Q: What does DFT (PBEsol) give for Zr4AgGa (I422, #97)?
A: The N(E) within ~0.2 eV of EF is 1.089 states/eV per atom, the GH is 32.71 GPa, the Young's modulus (Voigt–Reuss–Hill average) is 89.70 GPa, the C11 is 159.9 GPa, the C12 is 86.55 GPa and the C13 is 98.41 GPa.

Task: estimate the HSEsol result for ZnAgAl2 (P4/mmm).
Answer: N(E) within ~0.2 eV of EF 0.279 states/eV per atom

Task: estimate the DFT-LDA result for SrPt2Ag3 (P6/mmm, #191).
Answer: N(E) within ~0.2 eV of EF 0.337 states/eV per atom

Task: estimate the DFT (PBEsol) result for TaNiGa (P-62m).
Answer: N(E) within ~0.2 eV of EF 0.467 states/eV per atom, GH 90.60 GPa, Young's modulus (Voigt–Reuss–Hill average) 237.2 GPa, C11 314.9 GPa, C12 130.9 GPa and C13 175.1 GPa